DFT results

r²SCAN predicts that Mg₂FeTi₃N₆ (Pmma) has a density of 4.08 g/cm³, a cohesive energy of 5.58 eV/atom and a states at Fermi level of 0.098 per eV per atom.
r²SCAN+rVV10 predicts that BaLa5Te8 (I-4) has a density of 6.62 g/cm³, an energy above competing phases of 5 meV/atom, a cohesive energy of 5.01 eV/atom and a states at Fermi level of 0.63 per eV per atom.
r²SCAN gives HfTiO4 (C2/c) a density of 7.66 g/cm³, an energy above competing phases of 6 meV/atom and a cohesive energy of 7.29 eV/atom. In the lab, HfTiO4 (Pbcn) shows a density of 7.21 g/cm³.
r²SCAN+rVV10 predicts that IrPTe (P2₁3) has a density of 10.54 g/cm³ and a cohesive energy of 5.14 eV/atom.
r²SCAN+D4 gives Ta₂Se (P4/nmm) a density of 12.79 g/cm³, an energy above competing phases of -3 meV/atom and a states at Fermi level of 0.64 per eV per atom.
r²SCAN+rVV10 predicts that LiLaTe₂ (P3m1) has a density of 4.83 g/cm³, an energy above competing phases of 54 meV/atom and a cohesive energy of 4.26 eV/atom.
r²SCAN predicts that Cs₃Sb₄ (Cmcm) has a density of 4.26 g/cm³, an energy above competing phases of 49 meV/atom, a cohesive energy of 2.25 eV/atom and a states at Fermi level of 0.57 per eV per atom.
r²SCAN+rVV10 gives Cs4MgCl6 (R-3c) a density of 3.38 g/cm³, an energy above competing phases of 21 meV/atom and a cohesive energy of 3.49 eV/atom.
r²SCAN predicts that Ra₂Nb₄O₇ (I4/mmm) has a density of 7.98 g/cm³, an energy above competing phases of 49 meV/atom, a cohesive energy of 6.36 eV/atom and a states at Fermi level of 0.22 per eV per atom.
r²SCAN gives NaGdOs3Si3 (P4/nmm) a density of 9.73 g/cm³, a cohesive energy of 5.98 eV/atom and a states at Fermi level of 0.286 per eV per atom.
r²SCAN+rVV10 predicts that tantalum monosulfide (P2₁/m) has a density of 11.41 g/cm³, a cohesive energy of 6.46 eV/atom and a states at Fermi level of 0.529 per eV per atom. Experimentally, TaS (phase not stated) has a density of 9.2 g/cm³.
r²SCAN predicts that MnGa (Pnma) has a density of 7.19 g/cm³, an energy above competing phases of 57 meV/atom, a cohesive energy of 3.21 eV/atom and a states at Fermi level of 0.39 per eV per atom.